Computed values

[r2SCAN+rVV10] tetragonal (P42/nmc) Hf0.5Zr0.5O2 with Ta on 6.25% of the cation sites and N on 3.12% of the anion sites, stress-free, one quasi-random Hf15Zr15Ta2O62N2 cell (remark: not checked against measurements): shortest pseudocubic lattice parameter = 5.064 Å, median of the three pseudocubic lattice parameters = 5.067 Å, longest pseudocubic lattice parameter = 5.207 Å
[HSE06] O vacancy in the vicinity of the a-In₃GaZn₂O₈/a-Al₂O₃ interface, 1.7 Å into the amorphous In3GaZn2O8 from interface 2, total charge 0, reaction: the O vacancy + H2 → 2 H on its cations (remark: one path at one site in one model; an end point may not be fully relaxed; not checked against measurements): initial-state energy relative to the isolated neutral site and gas-phase H₂ = 0.61 eV, transition-state energy relative to the isolated neutral site and gas-phase H₂ = 1.70 eV, E_FS − E(site⁰) − E(H₂, gas) = 0.57 eV
[LAK on r2SCAN geometries] amorphous InGaZnO₄, O atom (bonded to 1 In, 2 Ga and 1 Zn; 2.86 Å from the defect) at interstitial H (charge -1; as H on metal; nearest metals Ga at 1.6 Å, Zn at 1.8 Å, Zn at 2.9 Å, Ga at 3.1 Å and Zn at 3.5 Å) (remark: such values missed their lab check; a learned potential made the glass; usually not the lowest form at this charge; includes a lasting rearrangement of the glass): ¹⁷O quadrupole coupling C_Q (eQV_zz/h) = -2.34 MHz
[LDA on r2SCAN+rVV10 geometries] Zr substituting for Hf at the 180° domain wall on (010) in ferroelectric orthorhombic (Pca2_1) HfO₂, defect of charge 0 at (0, 0, 0) in paraelectric parent coordinates, one per 53 Å² of wall, tetragonal pattern unreversed, polar layers unshifted (remark: not checked against measurements): energy of attraction between the defect and the domain wall (negative if they repel) = 0.027 eV, abs(ΔE) between the two domains = 0.002 eV
[r2SCAN+rVV10] Pd_6 on one layer of hexagonal BN (h-BN), most favorable lying-down configuration (remark: the flat form may be barely stable, or a saddle): closest Pd···Pd contact within the cluster = 2.56 Å, closest contact with a surface B atom = 2.32 Å, q_B(cluster) = 0.09 e, total Hirshfeld spin moment of the cluster = 1.8 μ_B, cluster–substrate binding energy excluding the relaxation of the detached cluster (positive = bound) = 2.60 eV
[transition-state theory on r2SCAN-D4//PBE0-D3(BJ)] gas-phase reaction In(OtBu)3 + H2S → In(OtBu)2(SH) + tBuOH (remark: not checked against measurements; the saddle lies below the separated products; the reactants first form a complex; the barrier from the reactants' complex may be much higher; at the collision or kT/h limit): log10 of the reaction frequency per molecule (s⁻¹) in 100 Pa of co-reactant at 200 °C = 6.8, log10 of the reaction frequency per molecule (s⁻¹) in 100 Pa of co-reactant at 300 °C = 6.8
[B3LYP-D4/C-PCM] first intermediate formed when aqueous H₃PO₄ cleaves the Si-N bond of the silicon nitride model cluster Si(NH₂)₃-NH₂, 3 further explicit waters, etchant at 1 mol/L, associative path; at this point: adduct: Si(central)–N(leaving) bond length = 1.707 Å, new-bond length d(Si–O) = 1.679 Å, entering group–reaction centre–leaving group bond angle = 117 degrees
[r2SCAN-D4//ωB97X-D3(BJ)] the gas-phase dissociative electron attachment e⁻ + GaF3(OMe2) → GaF2(OMe2)⁻ (as loosely held pieces) + F (remark: not checked against measurements): minimum energy thermochemically required for the reaction at 0 K = 3.25 eV
[r2SCAN + Landauer transport] Cl-substituted Σ5 (310)[001] STGB (Ru site) of CsCl-type RuAl, 1.18 at/nm² of solute (remark: this method missed its lab check on pure metals' clean boundaries; may not be converged): added area-specific resistance vs. the undoped boundary = -0.19 fΩ m², specific resistance (resistance × area) = 2.19 fΩ m², mean electron reflection probability = 74.1 %, specific Landauer conductance (per unit area) = 0.3385 ×10¹⁵ S/m²
[ωB97M-V//ωB97X-D3(BJ)] the gas-phase dissociation CH2C≡CH⁺ → C2H⁺ + CH2, parent molecule: propargyl radical (remark: not checked against measurements): E_diss at 0 K = 9.26 eV
[r2SCAN+rVV10] Y,Gd-codoped polar orthorhombic (Pca2_1) HfO₂ with Y on 6.25% and Gd on 6.25% of the cation sites and compensating vacancies on 3.12% of the O sites, unstressed, disorder represented by a single Hf₂₈Y₂Gd₂O₆₂ quasirandom cell: mass per unit volume = 9.902 g/cm³, effective phonon frequency of the polar modes = 293 1/cm
[scalar-relativistic Hartree-Fock] isolated neutral Mn–Os atom pair, lowest-lying state found, measured from the free-atom dissociation limit (remark: not checked against measurements): interaction potential at an internuclear distance of 0.3 Å = 10445.8 eV, interaction potential at an internuclear distance of 0.35 Å = 6937.0 eV, interaction potential at an internuclear distance of 0.4 Å = 4702.9 eV, interaction potential at an internuclear distance of 0.45 Å = 3282.0 eV, interaction potential at an internuclear distance of 0.5 Å = 2355.8 eV, interaction potential at an internuclear distance of 0.6 Å = 1279.8 eV
[scalar-relativistic Hartree-Fock] isolated neutral N–Tc atom pair, lowest-lying state found, measured from the free-atom dissociation limit (remark: not checked against measurements): interaction potential at an internuclear distance of 0.45 Å = 838.4 eV, interaction potential at an internuclear distance of 0.5 Å = 623.4 eV, interaction potential at an internuclear distance of 0.6 Å = 355.1 eV, interaction potential at an internuclear distance of 0.7 Å = 200.5 eV, interaction potential at an internuclear distance of 0.8 Å = 110.8 eV, interaction potential at an internuclear distance of 0.9 Å = 60.96 eV
[DD-PBE0 on HSE06 geometries] GaAs, interstitial nitrogen, charge 0, spin 1/2, about C2v symmetry, nucleus: Ga with 4 As at 2.41 to 2.44 Å, 2.41 Å from the atom with the most spin, mean of 2 alike: Voronoi spin population of the atom = 0.005 electrons
[harmonic transition-state theory on RPBE//rev-vdW-DF2] reaction cyclo[CH2CH2CHCHCH]* → CpH* + H* on Si-terminated TiSi(210) (axes b < c < a): log10 of the forward rate constant in s⁻¹ at 200 °C = 4.1, log10 of the forward rate constant in s⁻¹ at 300 °C = 5.6, log10 of the forward rate constant in s⁻¹ at 400 °C = 6.7, log₁₀(k_−1/s⁻¹), reverse step, per site with θ = 1 for each reacting adsorbate, T = 300 °C = 9.2
[RPBE//rev-vdW-DF2] CH₂C(O)CHC(CH₂)O* dissociation into CH₂CCHC(CH₂)O* + O* on ScSi(010) (Sc/Si termination, c < a < b setting): E_a from the adsorbed reactant = 1.86 eV
[r2SCAN + T-matrix and Boltzmann transport] cubic BP, interstitial nickel, with 1 × 10²⁰ cm⁻³ of charge-neutral defects (remark: this method missed its lab check): phonon thermal conductivity at 300 K including only the defect's force-constant perturbation and not its mass = 233 W m⁻¹ K⁻¹
[transition-state theory with Eckart tunneling on ωB97M-V//ωB97X-D3(BJ)] the gas-phase reaction Hf(N(CH3)2)3Cp + SiH3OH → Hf(N(CH3)2)2(OSiH3)Cp + HN(CH3)2, second reactant: a molecular model of a lone silanol, in its smallest model; surface modeled: silica (remark: not checked against measurements; overstated, as the saddle lies below the reactants): log₁₀[k_∞(100 °C)/(cm³ molec⁻¹ s⁻¹)] = -12.6, log₁₀[k_∞(200 °C)/(cm³ molec⁻¹ s⁻¹)] = -13.4, log₁₀[k_∞(300 °C)/(cm³ molec⁻¹ s⁻¹)] = -13.8, log₁₀[k_∞(400 °C)/(cm³ molec⁻¹ s⁻¹)] = -14.1
[RPBE] CaF2-type NiSi₂, phosphorus dopant on a silicon site (remark: not checked against measurements): relaxation volume = 1.4 Å³, formation energy sensitivity to equibiaxial tensile strain in the (001) plane, ∂E_form/∂ε = -7 meV/%, slope of defect formation energy vs. axial tensile strain, uniaxial stress in the [100] direction = -2 meV/%
[r2SCAN] Ir (space group Fm3̄m, cubic), vacancy-mediated jump of one Ti solute atom into an adjacent vacant Ir site, hop length 2.72 Å, hop vector (0, 0.5, 0.5) in units of the lattice vectors a, b, c (remark: not checked against measurements): migration barrier = 1.57 eV
[scalar-relativistic ωB97M-V] isolated neutral Si–Sb atom pair, energies in the center-of-mass system, collision at zero impact parameter, lowest state found (remark: not checked against measurements; the basis may hold a barely bound electron too tightly): classical turning point at 3000 eV = 0.3734 Å
[transition-state theory on r2SCAN+rVV10] amorphous SiO₂ with 4.1 OH per 100 Å² of surface, reaction O-H* + AsH3 → O-AsH2* + H2, 1.45 nm² slab cell, gas phase at 10 Pa (remark: this method missed its lab check on sticking probabilities; one patch of a glass that a learned potential made; the slab has a lower form; with estimated vibrations): log10 of the net rate per site in s⁻¹ at 150 °C, ignoring competing reactions = -26.7, log10 of the net rate per site in s⁻¹ at 250 °C, ignoring competing reactions = -21.3, log10 of the net rate per site in s⁻¹ at 350 °C, ignoring competing reactions = -17.6, log10 of the net rate per site in s⁻¹ at 450 °C, ignoring competing reactions = -14.9
[ωB97M-V/C-PCM//B3LYP-D4] peracetic acid (PAA) oxidation of the Si–Si bond of the Si model cluster SiH(OH)₂–SiH₃ in aqueous solution, multistep oxidation in 1 M etchant with 3 extra explicit solvent waters (remark: this method missed its lab check; the change with temperature is unreliable): log10(k_Eyring/s⁻¹) per bond at 80 °C with 1 mol/L etchant = -0.7
[ωB97M-V/SMD//B3LYP-D4 with 12 explicit outer waters] complexation of [Zr(OH)₄(H₂O)₂] by Cl⁻ in water that consumes H⁺ and yields [ZrCl(OH)₃(H₂O)₂] plus H₂O (remark: not checked against measurements, and ωB97M-V/SMD's mean absolute error on binding constants is 1.8 log units): logarithmic equilibrium constant log K at 25 °C = 2.4, standard-state reaction Gibbs free energy (25 °C) = -13.8 kJ/mol
[RPBE] NiAl (space group Pm3̄m, cubic), uniaxial strain ⊥ (100), zero transverse strain: true tensile stress at 18% strain = 19.5 GPa
[scalar-relativistic r2SCAN] an isolated pair of neutral Be and Hf atoms, lowest electronic state found, relative to the separate atoms (remark: not checked against measurements): interaction potential at an internuclear distance of 0.15 Å = 8588.5 eV, interaction potential at an internuclear distance of 0.2 Å = 4739.4 eV, interaction potential at an internuclear distance of 0.25 Å = 2867.3 eV, interaction potential at an internuclear distance of 0.3 Å = 1864.4 eV, interaction potential at an internuclear distance of 0.35 Å = 1269.4 eV, interaction potential at an internuclear distance of 0.4 Å = 887.4 eV
[r2SCAN-D4//PBE0-D3(BJ)] gas-phase reaction Hf(OH)(OMe)3 → Hf(OMe)3 + OH (remark: not checked against measurements): BDE_298 = 520.1 kJ/mol
[transition-state theory on HSE06-D3(BJ)//r2SCAN+rVV10] otherwise H-passivated Si(110) surface, reaction GeH3Cl(g) → GeH3* + Cl* (dissociative adsorption) at two bonded surface atoms (bare Si and bare Si), lateral cell area of 1.25 nm² (remark: r2SCAN+rVV10 missed its lab check on barriers): log10 of the rate coefficient in s⁻¹ for crossing the barrier out of the adsorbed state at 1000 °C = 12.0
[B2GP-PLYP-D3(BJ)//ωB97X-D3(BJ)] electron-impact dissociative attachment of PtOF₂ gas forming PtOF and F⁻ (remark: not checked against measurements; a ground state's spin is unsure): minimum energy thermochemically required for the reaction at 0 K = -0.78 eV
[r2SCAN+rVV10] polar orthorhombic (Pca21) ZrO₂ with Sc on 6.25% of the cation sites and Ta on 6.25% of the cation sites, zero external stress, one Zr₂₈Sc₂Ta₂O₆₄ SQS supercell, one domain, index 1 for the long axis and 3 for the polar axis, pointing along P relative to fluorite: clamped-ion piezoelectric constant e33 = 0.66 C/m2, internal-strain part of the piezoelectric stress constant e33 = -2.30 C/m2, elastic constant C33 without internal-strain relaxation = 427 GPa
[binary-encounter-Bethe (BEB) theory on Hartree-Fock orbitals with an ωB97M-V threshold] gaseous C6F12O, name: perfluoro(2-methyl-3-pentanone) (remark: not checked against measurements): 12 eV total electron ionisation (EI) cross-section = 0.0218 Å², 15 eV total electron ionisation (EI) cross-section = 0.196 Å², 20 eV total electron ionisation (EI) cross-section = 0.937 Å², 30 eV total electron ionisation (EI) cross-section = 5.99 Å², 50 eV total electron ionisation (EI) cross-section = 13.3 Å², 70 eV total electron ionisation (EI) cross-section = 16.8 Å²
[r2SCAN-D4/SMD//B3LYP-D4 with no outer waters] [Ca(H₂O)₉]²⁺(aq) + F⁻(aq) ⇌ [CaF(H₂O)₇]⁺(aq) + 2 H₂O (remark: the same calculation in ωB97M-V/SMD missed its lab check; the method's mean absolute error on like measurements is 8.8 log units): lg K for complex formation at 25 °C = 16.5